DFT results

[r2SCAN] Pt5PbSi [P4/mmm]: states at the Fermi level = 0.16 per eV per atom
[r2SCAN+rVV10] C10H8CdN2O2S2 [P21/c]: formation energy = -0.07 eV per atom
[HSE06] Nb3WS6 [P6_322]: sizes of the largest moments within atomic spheres (W) = 0.54 μB
[r2SCAN+rVV10] NaTlZn2Br6 [C2/c]: band centre from the valence band top (filled shells, Br 4p) = -1.90 eV
[r2SCAN] NdZnPO [R-3m]: elastic constant (C11) = 194 GPa, elastic constant (C12) = 74.6 GPa, elastic constant (C13) = 55.5 GPa, elastic constant (C33) = 182 GPa, elastic constant (C44) = 50.1 GPa, elastic constant (C14) = -0.6 GPa
[r2SCAN] ZrAg2Au [I-4m2]: states at Fermi level with spin-orbit coupling = 0.60 per eV per atom
[r2SCAN] ScCo6Ge4Si2 [P6/mmm]: states at the Fermi level per eV per atom of its element (Sc 3d) = 0.51, states at the Fermi level per eV per atom of its element (Co 3d) = 0.50, states at the Fermi level per eV per atom of its element (Ge 4s) = 0.025, states at the Fermi level per eV per atom of its element (Ge 4p) = 0.13, states at the Fermi level per eV per atom of its element (Si 3p) = 0.15
[r2SCAN] Ba2AlSn2F11 [P3_2]: nearest neighbours (Al–F) = 1.77 Å, nearest neighbours (Sn–F) = 2.03 Å, nearest neighbours (Ba–F) = 2.57 Å
[r2SCAN] La2Ni4SnP3 [P-4m2]: electrons per atom (filled shells, Sn 5s) = 1.4, band centre from the Fermi level (filled shells, Sn 5s) = -7.84 eV, electrons per atom (filled shells, Sn 5p) = 2.7, electrons per atom (filled shells, P 3p) = 3.8, band centre from the Fermi level (filled shells, P 3p) = -4.19 eV
[r2SCAN] Nb2Zn3Al [R-3m]: nearest neighbours (Zn–Zn) = 2.50 Å, nearest neighbours (Zn–Al) = 2.52 Å, nearest neighbours (Nb–Al) = 2.93 Å
[r2SCAN+rVV10] NbVS5 [P2_1/m]: site moments (Nb) = 0.03 μB, site moments (V) = 1.33 μB
[r2SCAN] LaY5Sc2 [Pbam]: field gradient Vzz (La) = 6.71 ×10²¹ V/m², field gradient's asymmetry (La) = 0.87, quadrupole coupling size (La) = 33.4 MHz, highest NQR line (La) = 6.58 MHz
[r2SCAN] Zr8CoNi2 [I4/mmm]: nearest neighbours (Zr–Co) = 2.74 Å, nearest neighbours (Zr–Ni) = 2.76 Å
[r2SCAN] Sc3Zr3MnAs2 [P-62m]: states at the Fermi level = 0.62 per eV per atom
[r2SCAN+U+rVV10] BaCoBr4 [I4_1/amd]: energy above hull = 72 meV/atom, density = 3.90 g/cm³
[r2SCAN] Sr2Pd4PtSb3 [P-4m2]: mean Bader charge (Sr) = 1.44 e, mean Bader charge (Pd) = -0.56 e, mean Bader charge (Pt) = -0.70 e, mean Bader charge (Sb) = 0.02 e
[r2SCAN] AgCuAl2O4 [P-6m2]: electron mass (in the ab plane) = 1.5 m_e, electron mass (along c) = 0.47 m_e
[r2SCAN] Ca6PdAu5 [Cmmm]: volume = 23.1 Å³ per atom
[r2SCAN+U] Ni2PdF6 [P-31m]: shear modulus = 37.2 GPa, Young's modulus = 99.8 GPa, Poisson ratio = 0.34, density = 5.21 g/cm³, hydrostatic bulk modulus = 102 GPa, universal anisotropy index = 0.94
[r2SCAN+SOC] Bi2Te2O5(TeO3)2 [P21/c]: valence spin splitting = 0.00 meV, valence spin splitting coefficient α = 0.00 eV Å, conduction spin splitting = 0.00 meV, conduction spin splitting coefficient α = 0.00 eV Å
[r2SCAN] Ti5TaSn2 [I4/mmm]: colour CIELAB (L*) = 77, colour CIELAB (a*) = -3, colour CIELAB (b*) = 3, colour CIELAB (C*) = 4
[r2SCAN] GdZrAu2Ga2 [P-6m2]: absorption of a small sphere in water (400 to 700 nm) = 14 μm²/μm³, absorption of a small sphere in water (700 to 1350 nm) = 4.2 μm²/μm³
[r2SCAN+U] LiYMo3O8 [P3m1]: elastic constant (C11) = 182 GPa, elastic constant (C12) = 94.8 GPa, elastic constant (C13) = 103 GPa, elastic constant (C33) = 180 GPa, elastic constant (C44) = 58.5 GPa, elastic constant (C14) = -6.5 GPa
[r2SCAN+rVV10] RbHg2S2Br [P2_1/m]: volume = 33.4 Å³ per atom